| Crystal | Symmetry | System | Method | Remark | Isotropic HFCC for lanthanum-139 [MHz] | Axial component T of the ¹³⁹La A-tensor (A∥ = a_iso + 2T) [MHz] |
|---|---|---|---|---|---|---|
| hexagonal La2O3 | P-3m1 | complex formed by a vacant oxygen site and an aluminum dopant on a lanthanum site, charge +1, spin 1/2, on the O site with 6 La at a mean 2.73 Å, about Cs symmetry, nucleus: La with 7 O at 2.32 to 2.73 Å, 7.43 Å from the atom with the most spin, mean of 2 alike | HSE06 | the isotropic part lacks core polarization | 10.9 | 0.17 |